Simulation summary

We ran MACE-MPA-0 (machine-learned potential) on orthorhombic-I HfO2 (space group Pbca) and found that its relative energy vs. the Pca21 polymorph is -16.67 meV atom⁻¹.